Calculations on Ti2WNbSi4 (space group Pmm2) with vdW-DF-C09 yield a volume of 15 Å³/atom.
Calculations on the (110) CsKS surface (space group F-43m) (8.2 Å film) with HSE06@PBE yield a computed band gap of 2.5 eV.